Calculated properties

* L12 ScIr3 (Pm-3m): revPBE volume 16 Å³/atom
* ordered Hg₀.₅Zn₀.₅Se (#156): MACE-MPA-0 (machine-learned potential) volume 27 Å³/atom